Calculated properties

Compound	Case	Functional	Directionally averaged hole effective mass (harmonic mean) [m0]	Energy relative to the unstrained structure [meV/atom]	Average in-plane normal stress (+ tensile, − compressive) [GPa]
anti-K2NiF4-type Sr<sub>4</sub>P<sub>2</sub>O	(001)-plane biaxial strain: +1.5%	PBE+D3	0.533	4.194	1.639